Calculated properties

Calculations on NaAg$_2$PO$_4$ (I$\bar{4}$2m) with DFT-r2SCAN yield an in-plane (ab) electron effective mass of 0.39 m_e and a c-axis electron effective mass of 0.56 m_e.
Calculations on YbRhAl (Pnma) with DFT-r2SCAN yield a DOS(E$_F$) (with SOC) of 1.61 per eV per atom.
Calculations on Bi$_4$V$_2$O$_{11}$ (P1) with r2SCAN+SOC yield a r2SCAN E$_g$ w/ SOC of 2.87 eV.
With DFT-r2SCAN, we obtain for BaPt2Al3 (Cmcm) a calculated band gap with SOC of 0.00 eV.
Calculations on La$_3$CoIn$_3$Sn$_2$ (P$\bar{6}$2m) with DFT-r2SCAN yield a modulus of elasticity in shear of 39.8 GPa, an elastic modulus of 98.0 GPa, a Poisson's ratio of 0.23, a density of 7.30 g/cm^3, a bulk modulus −V(∂P/∂V) of 60.4 GPa and a universal anisotropy factor A$_U$ of 0.34.
Calculations on Ba3Pt (Cmcm) with r2SCAN+rVV10 yield an intensity reflection coefficient at 450 nm of 31 %, an intensity reflection coefficient at 550 nm of 51 %, an intensity reflection coefficient at 633 nm of 55 % and an intensity reflection coefficient at 650 nm of 55 %.
Calculations on K$_3$Sm$_3$NpS$_8$ (R$\bar{3}$m) with r2SCAN+rVV10 shifted to the HSE06 gap yield a long-wavelength index of refraction of 2.09, an electronic dielectric constant of 4.38, a refractive index at a wavelength of 589 nm of 2.17, a long-wavelength birefringence of 0.150, an optical birefringence at 589 nm of 0.182 and an Abbe value of 18.
With GW (G₀W₀@r2SCAN), we obtain for CaNi$_2$F$_6$ (P$\bar{3}$1m) a calculated E$_{gap}$ of 7.41 eV.
Calculations on Sr2PtAu3Al4 (P-4m2) with DFT-r2SCAN yield a 400–700 nm absorption cross section per volume of a sphere in water in the small-particle limit of 24 μm²/μm³ and a 700–1350 nm absorption cross section per volume of a sphere in water in the small-particle limit of 4.3 μm²/μm³.
Calculations on U2CuSb4 (P-4m2) with DFT-r2SCAN yield a DOS(E$_F$) (with SOC) of 0.60 per eV per atom.
Calculations on Ca2NiPt3Ge4 (P-4m2) with DFT-r2SCAN yield an unsigned quadrupole coupling constant (QCC) of Ni of 3.23 MHz and a highest-frequency Ni NQR line of 1.61 MHz.
Calculations on YMg$_4$Pd$_2$ (P4$_2$/mnm) with DFT-r2SCAN yield a wavelength of the reflectance dip of 570 nm and a reflectance at the dip of 61 %.
Calculations on VMnRuGa (F$\bar{4}$3m) with DFT-r2SCAN yield a real permittivity ε′ at 633 nm of 5.6 and an imaginary permittivity ε″ at 633 nm of 34.
Calculations on Ta4CuB (P4/mcc, no. 124) with DFT-r2SCAN yield a mean atomic volume of 14.7 Å3/atom.
With DFT-r2SCAN, we obtain for Pd$_3$Pt$_2$Cu (P4/mmm) a magnetic moment per atom of 0.20 μ_B/atom.
Calculations on BaMg$_5$As$_4$ (P$\bar{3}$m1) with r2SCAN shifted to the HSE06 gap yield a long-wavelength index of refraction of 2.93, an electronic dielectric constant of 8.61, a refractive index at a wavelength of 589 nm of 3.58, a long-wavelength birefringence of 0.122, an optical birefringence at 589 nm of 0.381 and a direct absorption edge (α = 1 μm⁻¹) of 1.94 eV.
Calculations on CrMnGaC (P$\bar{3}$m1) with DFT-r2SCAN yield a chromium 3d density of states at the Fermi energy per eV per chromium atom of 0.70, a manganese 3d density of states at the Fermi energy per eV per manganese atom of 0.60, a gallium 4s density of states at the Fermi energy per eV per gallium atom of 0.017, a gallium 4p density of states at the Fermi energy per eV per gallium atom of 0.096 and a carbon 2p density of states at the Fermi energy per eV per carbon atom of 0.094.
Calculations on BiPdSnO$_6$ (P$\bar{3}$1c) with DFT-r2SCAN yield a wavelength of the reflectance dip of 480 nm and a reflectance at the dip of 19 %.
Calculations on antiperovskite TlTi3N with DFT-r2SCAN yield a heat of formation of -0.86 eV/atom.
Calculations on LaNbSi3 (P63/mmc) with DFT-r2SCAN yield a mean atomic volume of 19.6 Å3/atom.
Calculations on Ta3Al2C (P4132) with DFT-r2SCAN yield a real permittivity ε′ at 633 nm of 3.1 and an imaginary permittivity ε″ at 633 nm of 27.
With r2SCAN+U+rVV10, we obtain for VO(SeO3)·H2O (P-1) a K/G of 1.64, a longitudinal sound velocity of 4.93 km s⁻¹, a shear wave velocity of 2.86 km s⁻¹, an average sound speed v$_{avg}$ of 3.17 km s⁻¹, a Θ$_D$ of 429 K and a minimum lattice thermal conductivity of 1.2 W/m-K.
With DFT-r2SCAN, we obtain for K$_3$Pb(HF$_2$)F$_6$ (C2/c) an electric field gradient (EFG) V$_{zz}$ at lead nuclei of 4.23 ×10²¹ V/m², a η$_Q$(Pb) of 0.32, an electric field gradient (EFG) V$_{zz}$ at hydrogen nuclei of 0.77 ×10²¹ V/m², a η$_Q$(H) of 0.26, an unsigned quadrupole coupling constant (QCC) of H of 0.053 MHz and a highest-frequency H NQR line of 0.043 MHz.
Calculations on C$_{10}$H$_{11}$N$_3$O$_3$ (P$\bar{1}$) with DFT-HSE06 yield a calculated minimum vertical gap between the valence and conduction bands of 3.34 eV and a calculated band gap with SOC of 3.24 eV.
Calculations on ordered K$_{1.5}$Na$_{0.5}$MgSn (Pm) with DFT-r2SCAN yield a mean atomic volume of 37.2 Å3/atom.
Calculations on Pt2Cu2ZnGa2 (C2/m) with DFT-r2SCAN yield a platinum 5d density of states at the Fermi energy per eV per platinum atom of 0.16, a copper 3d density of states at the Fermi energy per eV per copper atom of 0.076, a zinc 3d density of states at the Fermi energy per eV per zinc atom of 0.010, a gallium 4s density of states at the Fermi energy per eV per gallium atom of 0.061 and a gallium 4p density of states at the Fermi energy per eV per gallium atom of 0.26.
Calculations on Cu$_7$Ag (P4/mmm) with DFT-r2SCAN yield an ε$_2$^inter(0.5 eV) of 14, an ε$_2$^inter(0.75 eV) of 3.9, an ε$_2$^inter(1 eV) of 1.6, an ε$_2$^inter(1.25 eV) of 0.76, an ε$_2$^inter(1.5 eV) of 0.46 and an ε$_2$^inter(2 eV) of 7.0.
Calculations on Na$_2$Cd(PO$_4$)F (Pnma) with DFT-r2SCAN yield a ΔE$_{hull}$ of 0.0 meV atom⁻¹, a cohesive energy of the solid of 4.48 eV/atom and a density of 4.02 g/cm^3.
With DFT-r2SCAN, we obtain for chromium aluminum carbide (R3m) a chromium 3d density of states at the Fermi energy per eV per chromium atom of 0.76, an aluminum 3p density of states at the Fermi energy per eV per aluminum atom of 0.056 and a carbon 2p density of states at the Fermi energy per eV per carbon atom of 0.079.
Calculations on BiGaRuO6 (P42nm) with DFT-HSE06 yield a calculated minimum vertical gap between the valence and conduction bands of 1.09 eV.
Calculations on Mg(BF4)2 (C2/m) with r2SCAN+rVV10 yield a B$_0$ of 20 GPa.
Calculations on Ca$_4$NiAu (C2/c) with DFT-r2SCAN yield a magnetic moment per atom of 0.00 μ_B/atom.